{"compound": "the gas-phase dissociation Hdmae⁺ → (CH3)2NCH2CH2⁺ (rearranged) + OH", "system": "parent molecule: 2-dimethylaminoethanol", "method": "ωB97M-V//ωB97X-D3(BJ)", "remark": "not checked against measurements", "dissociation energy at 0 K [eV]": 1.13}
{"compound": "AlN", "system": "C atom occupying an Al lattice site, charge -2, spin 1/2, about Cs symmetry, nucleus: N with 1 C at 1.53 Å and 3 Al at 1.88 to 1.95 Å, 1.53 Å from the atom with the most spin, mean of 2 alike", "method": "HSE06", "remark": "this charge is never the stable one", "isotropic ¹⁴N hyperfine coupling a [MHz]": 0.89, "axial ¹⁴N hyperfine coupling b (A∥ = a + 2b) [MHz]": 3.24, "quadrupole coupling eQVzz/h of ¹⁴N [MHz]": 2.81, "field-gradient asymmetry η": 0.20, "net spin on the atom (in its Voronoi cell) [electrons]": 0.059, "net s spin on the atom (in its PAW sphere) [electrons]": 0.001}
{"compound": "tetragonal MoSi2", "space_group": "#139", "system": "freestanding 3.13-nm-thick (001)-oriented thin film, 24 atomic layers, both faces Si-terminated and cut 1.29 Å above the next Mo layer, 300 K, current along [110]", "method": "PBEsol + non-self-consistent spin-orbit coupling on rescaled r2SCAN geometries", "remark": "not checked against measurements", "ballistic conductance per width [G₀/nm]": 7.63, "ballistic conductance per cross-sectional area [×10¹⁵ S/m²]": 0.189, "ratio to the bulk's ballistic conductance per area": 1.57, "ratio to the bulk's conductivity (at the same constant relaxation time)": 1.28}
{"compound": "threefold-coordinated Ga atom with one dangling bond and three N neighbours, near the interface between SiO2 and the polar faces of GaN", "system": "0.7 Å into the GaN from interface 1, the Ga face, (0001), of GaN against SiO2, total charge 0, reaction: among the atoms of Ga• + HF, a step that breaks N-Ga, Ga-F and O-H and forms Ga-H, Ga-F and Ga-O", "method": "HSE06", "remark": "one path at one site in one model; not checked against measurements", "energy of the initial state relative to the neutral dangling bond alone and HF in the gas [eV]": -1.13, "energy of the final state relative to the neutral dangling bond alone and HF in the gas [eV]": 0.24, "reaction energy from separated reactants to separated products [eV]": 0.74}
{"compound": "manganese on the Al sublattice at the Σ3 (111)[1-10] symmetric tilt grain boundary in RuAl with the CsCl structure", "system": "1.62 solute atoms per nm²", "method": "LDA + Landauer transport", "remark": "the same calculation in r2SCAN missed its lab check on pure metals' clean boundaries; the solute hardly binds there; the solute's site lies off the boundary plane; what a magnetic solute adds depends strongly on the functional; may not be converged", "specific resistance of one spin channel alone (spin up) [fΩ m²]": 3.19, "specific resistance of one spin channel alone (spin down) [fΩ m²]": 2.99}
{"compound": "O vacancy binding two H atoms in amorphous In-Ga-Zn-O (In:Ga:Zn = 2:1:3)", "method": "DD-PBE0", "remark": "a learned potential made the glass; not checked against measurements", "standard deviation over sites of the reaction energy per H of filling the vacancy from H2 gas (charge 0 when empty and 0 when filled, Fermi level at the conduction band minimum) [eV]": 0.34, "standard deviation over sites of the reaction energy per H of filling the vacancy from H2 gas (charge +2 when empty and 0 when filled, Fermi level at the conduction band minimum) [eV]": 0.24}
{"compound": "Nb2SnC MAX phase", "space_group": "P63/mmc", "method": "PBEsol", "remark": "not checked against measurements", "product ρλ of resistivity and mean free path (constant mean free path, along a) [×10⁻¹⁶ Ω m²]": 9.38, "product ρλ of resistivity and mean free path (constant mean free path, along c) [×10⁻¹⁶ Ω m²]": 17.3, "product ρλ of resistivity and mean free path (constant mean free path, averaged over directions) [×10⁻¹⁶ Ω m²]": 11.1}
{"compound": "bare W(110)", "system": "reaction CH3O3S* → CH3O2S* + O* at a full inhibitor layer of methanesulfonic acid (bound by MeSO3H → CH3SO3* + ½ H2; 6.1 per nm²), 1.48 nm² cell", "method": "transition-state theory on r2SCAN+rVV10", "remark": "this method missed its lab check on layers' densities and losses; faster ways of decomposing weren't searched; the products may lie far above their lowest places", "log10 of the net rate per site in s⁻¹, ignoring competing reactions (150 °C)": -4.0, "log10 of the net rate per site in s⁻¹, ignoring competing reactions (250 °C)": -0.7, "log10 of the net rate per site in s⁻¹, ignoring competing reactions (350 °C)": 1.6, "log10 of the net rate per site in s⁻¹, ignoring competing reactions (450 °C)": 3.3}
{"compound": "reactant adduct in the vapor-phase ligand-exchange step Ti(CH3)Cl3 + BH3 → TiH(CH3)Cl2 + BH2Cl", "system": "singlet", "method": "ωB97X-D3(BJ)", "Ti-Cl distance (bond that the reaction breaks) [Å]": 2.16, "Ti-Cl Mayer bond order (bond that the reaction breaks)": 1.27, "B-H distance (bond that the reaction breaks) [Å]": 1.27, "B-H Mayer bond order (bond that the reaction breaks)": 0.63, "Ti-H distance (bond that the reaction forms) [Å]": 1.89, "Ti-H Mayer bond order (bond that the reaction forms)": 0.33}
{"compound": "pristine Rh(111)", "system": "O atom (bonded to 3 Rh of the surface) of reacted RuO4 (split into O3Ru (on Rh) and O (on Rh)), coverage 1.01 per nm²", "method": "PBEsol ΔSCF on r2SCAN+rVV10 geometries", "remark": "not checked against measurements; other products may be lower", "core-level O 1s binding-energy shift (relative to O bonded to Ru in gaseous RuO4, after adding the adsorbate-free surface's work function) [eV]": -3.92}
{"compound": "the reaction CH2C(C)C(C)CHO* + O* → CH2C(C)C(C)CO* + OH* on Ru(0001)", "method": "harmonic transition-state theory on rev-vdW-DF2", "remark": "this method missed its lab check on barriers", "log10 of the forward rate constant in s⁻¹ (200 °C, per site at unit coverages)": -4.0, "log10 of the forward rate constant in s⁻¹ (300 °C, per site at unit coverages)": -1.0, "log10 of the forward rate constant in s⁻¹ (400 °C, per site at unit coverages)": 1.2, "log10 of the backward rate constant in s⁻¹ (300 °C, per site at unit coverages)": 5.4}
{"compound": "zinc-blende SiGe", "space_group": "F-43m", "system": "interstitial Fe, an ordered alloy, charge 0, spin 1, about Td symmetry, nucleus: Si with 4 Ge at 2.40 Å, 9.9 Å from the atom with the most spin, mean of 12 alike", "method": "DD-PBE0 on HSE06 geometries", "remark": "the isotropic part lacks core polarization", "isotropic ²⁹Si hyperfine coupling a [MHz]": 0.94, "axial ²⁹Si hyperfine coupling b (A∥ = a + 2b) [MHz]": 0.07}
{"compound": "silanol-terminated alpha-cristobalite SiO2 (101) surface, 4.9 OH nm⁻², all single silanols", "system": "etch step (*O)3SiF + FNO(g) → (*O)2SiF2 + *ONO (FNO breaking the Si-O back bond), 1.63 nm² cell", "method": "transition-state theory on ωB97M-V//r2SCAN+rVV10 with a CCSD(T) cluster correction", "remark": "r2SCAN+rVV10 missed its lab check on barriers; a lower path may exist", "log10 of the rate of crossing the barrier in s⁻¹ (from the gas at 1 Torr, per free site, 25 °C)": -8.4, "log10 of the rate of crossing the barrier in s⁻¹ (from the gas at 1 Torr, per free site, 250 °C)": -4.5, "log10 of the rate of crossing the barrier in s⁻¹ (from the gas at 1 Torr, per free site, 600 °C)": -2.2, "log10 of the rate constant of crossing the barrier in s⁻¹ (from the adsorbed state, 25 °C)": -5.0, "log10 of the rate constant of crossing the barrier in s⁻¹ (from the adsorbed state, 250 °C)": 1.9, "log10 of the rate constant of crossing the barrier in s⁻¹ (from the adsorbed state, 600 °C)": 5.6}
{"compound": "ZnO", "system": "Sn–S defect pair (Sn_{Zn}–S_{O}), charge +2", "method": "r2SCAN", "remark": "such values missed their lab check", "initial-state O 1s binding-energy shift from the perfect crystal (mean over 3 atoms 2.4 Å from the defect's centre) [eV]": 1.41, "initial-state O 1s binding-energy shift from the perfect crystal (one atom 3.4 Å from the defect's centre) [eV]": 1.32, "initial-state O 1s binding-energy shift from the perfect crystal (mean over 3 atoms 3.6 Å from the defect's centre) [eV]": 0.68}
{"compound": "gas-phase dissociation BH(OtBu) → B(OtBu) + H", "method": "ωB97M-V//ωB97X-D3(BJ)", "remark": "not checked against measurements", "bond dissociation energy at 0 K [eV]": 2.18}
{"compound": "a-InGaZnO4 surface, OH coverage 6.9 nm⁻²", "system": "etch step HF(g) → F (on 1 In) + H (on 1 O) (HF splitting its H-F bond, starting over Zn and O), 1.16 nm² cell", "method": "rev-vdW-DF2//r2SCAN+rVV10", "remark": "not checked against measurements; one patch of a glass that a learned potential made; other bonds change too; the surface is metastable, as it has a lower form", "energy of the same dissociation (from the separated reactants to its lowest product found, which may be bonded otherwise than in the equation) [eV]": -0.89}
{"compound": "CoSi2", "space_group": "Fm-3m", "system": "free-standing 1.88 nm thick (110) film, 10 atomic layers", "method": "RPBE on rescaled r2SCAN geometries", "remark": "not checked against measurements", "excess energy over the bulk crystal (0 K) [eV/atom]": 0.130, "excess energy per nominal surface area (0 K) [J/m²]": 1.53}
{"compound": "reactant complex of the gas-phase reaction Al(CH3CH(CH3)O)(CH3)2 + SiF(OH)(OSiH3)2 → Al(OSiF(OSiH3)2)(CH3CH(CH3)O)(CH3) + CH4", "system": "singlet; second reactant: a molecular model of a silanol beside a fluoride; surface modeled: silica", "method": "ωB97X-D3(BJ)", "H-C distance (bond that the reaction forms) [Å]": 3.28, "H-C Mayer bond order (bond that the reaction forms)": 0.00}
{"compound": "polar orthorhombic (Pca21) Hf0.5Zr0.5O2 with Ga on 6.25% of the cation sites and compensating vacancies on 1.56% of the O sites", "system": "(001) film at +2% biaxial strain, one quasi-random Hf15Zr15Ga2O63 cell, uniform polarization reversal with oxygen crossing the cation planes, through Pbcm", "method": "r2SCAN+rVV10", "remark": "not checked against measurements", "switching barrier [meV per formula unit]": 162.1, "energy of the reversed state relative to the start, with the dopants left in place [meV per formula unit]": 5.9, "spontaneous polarization (half the charge switched along c) [μC/cm²]": 74.3}
{"compound": "Ta–O bond cleavage in TaO(OH)2-OTaO(OH)2 (a cluster model of Ta2O5) by aqueous NH2OH attacking through its O atom", "system": "3 further explicit waters, etchant at 1 mol/L, a path on which the metal first binds the new group", "method": "LC-ωPBE-D3(BJ)/SMD//B3LYP-D4", "remark": "this method missed its lab check; the metal has fewer neighbors than in many solids, so may react far more easily than its film; the metal may hold too few waters; ωB97M-V's barriers on metals are below measured ones; forms with a further bridge, which can be much lower, were left out", "Gibbs energy barrier at 25 °C (largest rise from the reactants or any minimum reached first) [kJ/mol]": 54.1, "log10 of the Eyring rate per bond in s⁻¹ (25 °C, 1 mol/L of etchant)": 3.3}
{"compound": "gaseous As(tBu)", "system": "name: (tert-butyl)arsenic", "method": "ωB97M-V without VV10//ωB97X-D3(BJ)", "dipole moment [D]": 1.18}
{"compound": "wurtzite ZnO with Mg on 50% of the cation sites, with the dopants filling adjacent basal planes in turn", "system": "stress-free, Zn24Mg24O48 cell", "method": "PBEsol", "remark": "the same calculation in r2SCAN+rVV10 missed its lab check", "optical permittivity perpendicular to c": 3.89, "optical permittivity along c": 3.78}
{"compound": "partially Cl-substituted Si(111):H (one H per top Si atom, 7.8 H nm⁻² exchanged for Cl)", "system": "1.15 nm² cell", "method": "r2SCAN+rVV10", "mean Bader charge (added Cl bonded to 1 Si) [e]": -0.75, "mean Cl-Si bond length (added Cl bonded to 1 Si) [Å]": 2.062}
{"compound": "gaseous RuO2H⁻", "system": "singlet, anion of: hydridodioxoruthenium", "method": "ωB97X-D3(BJ)", "Hirshfeld charge on the Ru atom [e]": 0.14, "Hirshfeld charge on each O atom [e]": -0.48, "Hirshfeld charge on the H atom [e]": -0.17}